DFT results

Compound & Space group & Theory & Result \\
\hline
BaSrAgGe3 & Fmmm & r2SCAN & interband ε$_{2}$ at 3 eV 11; interband ε$_{2}$ at 5 eV 7.0 \\
TcK$_{3}$O$_{4}$ & Pmn2$_{1}$ & r2SCAN shifted to the HSE06 gap & long-wavelength index of refraction 1.84; high-frequency dielectric constant ε$_{∞}$ 3.38; index of refraction n for 589 nm light 1.91; birefringence in the long-wavelength limit 0.098; optical anisotropy Δn (589 nm) 0.110; E$_{onset}$ (direct absorption, α = 1/μm) 2.60 eV \\
In$_{2}$AuBa$_{2}$ & C2/m & r2SCAN & In 5p orbital occupancy per atom 2.7; band center ε_5p − E$_{F}$ of occupied In states -1.64 eV \\
SnRh$_{2}$LaGe & P4/nmm & r2SCAN & partial DOS of La 5d states at E$_{F}$ per eV and La atom 0.67; partial DOS of La 4f states at E$_{F}$ per eV and La atom 0.079; partial DOS of Rh 4d states at E$_{F}$ per eV and Rh atom 0.54; partial DOS of Sn 5s states at E$_{F}$ per eV and Sn atom 0.033; partial DOS of Sn 5p states at E$_{F}$ per eV and Sn atom 0.45; partial DOS of Ge 4s states at E$_{F}$ per eV and Ge atom 0.063 \\
CdCuTl$_{2}$Cl$_{5}$ & Cmc2$_{1}$ & r2SCAN+rVV10 & theoretical minimum direct band gap with spin-orbit coupling 1.66 eV \\
UPO$_{5}$H & Cmce & r2SCAN+U & V$_{zz}$ at the H nucleus 4.21 ×10²¹ V/m²; asymmetry parameter of the electric field gradient at H 0.04; absolute value of the nuclear quadrupole coupling constant of hydrogen 0.291 MHz; highest H NQR frequency 0.221 MHz; V$_{zz}$ at the P nucleus -2.34 ×10²¹ V/m²; asymmetry parameter of the electric field gradient at P 0.91 \\
InLa$_{3}$S$_{6}$ & Cmc2$_{1}$ & r2SCAN+rVV10 & effective electron mass in the c direction 0.74 mₑ; m$_{e}$* along b 2.0 mₑ; electron m* (∥ a) 2.8 mₑ \\
GaLa$_{2}$Sb$_{4}$ & P-4m2 & r2SCAN+rVV10 & absorption cross section per unit volume of a small sphere in water from 400 to 700 nm 12 μm²/μm³; absorption cross section per unit volume of a small sphere in water from 700 to 1350 nm 6.8 μm²/μm³ \\
TcNa$_{5}$O$_{4}$F$_{2}$ & Amm2 & r2SCAN & Curie-Weiss temperature θ$_{CW}$ -17 K \\
TcNb$_{4}$Ta$_{4}$ & I4/mmm & r2SCAN & Fermi-level DOS including spin-orbit effects 1.09 per eV per atom \\
CeHTe & P-6m2 & r2SCAN & unsigned on-site spin magnetic moment (Ce, w/ SOC) 0.93 Bohr magnetons \\
Sc2RhCuGa4 & Amm2 & r2SCAN & rigidity modulus 60.5 GPa; Young's modulus 155 GPa; Poisson's coefficient ν 0.28; mass density 6.87 g/cc; B 117 GPa; elastic anisotropy (universal index) 0.68 \\